Compound  Symmetry  System  Functional  Remark  Computed electronic band gap [eV]  experimental value
Cr  -  (111) film, about 7 Å thick, with V for the outermost Cr  DFT (PBEsol)  -  0.00  -
rhombohedral MnGaAlSe4  R3m  -  vdW-DF-C09  -  0.00  -
orthorhombic SnHfSi2O8  Cmmm  -  HSEsol  -  4.27  -
orthorhombic HfSnO4 (1 0 0)  Cmmm  thickness t = 16.9 Å  DFT-LDA  -  1.35  -
orthorhombic WMo2Si6 (0 0 1)  C222  thickness t = 6.6 Å  HSE06+D3(BJ)  -  0.00  -
orthorhombic Cd3S2Se (1 0 0)  Imm2  thickness t = 8.4 Å  hybrid DFT (HSE06)  -  2.55  -
orthorhombic Hf2ZrCN2 (0 1 0)  Imm2  thickness t = 4.6 Å  WC  -  0.00  -
quartz (silica)  P3121  -  DFT (PBE)  -  5.68  band gap 9.0 eV (quartz, approximate)
rubidium fluoride  -  (001) surface slab, roughly 11 angstroms thick  PBEsol+D3(BJ)  doubtful  5.66  -
CdHg4S5  F222  -  DFT (PBE)  -  0.00  -
W3Se4S2  -  atomically thin sheet  hybrid DFT (HSE06)  -  2.10  -
Hf3ZrSeS7  -  atomically thin sheet  rev-vdW-DF2  -  0.97  -
orthorhombic disilicon carbide (1 0 0)  Imm2  thickness t = 9.7 Å  DFT (PBE)  -  0.53  -
marcasite ruthenium diphosphide (1 0 0)  -  thickness t = 12.8 Å  hybrid DFT (HSE06)  -  0.00  bulk RuP2 (Pnnm): optical gap 0.8 eV (single crystal, 298 K, contains 0.85 wt% Sn from flux, optical absorption edge)
monoclinic magnesium metasilicate (1 0 0)  C2/m  thickness t = 18.5 Å  DFT-LDA  -  4.40  bulk MgSiO3 (enstatite, Pbca): band gap 8.8 eV (300 K, normal-incidence specular reflectance)
TiMoN  Imma  (100) surface, 6.2 Å film  DFT (PBEsol)  -  0.00  -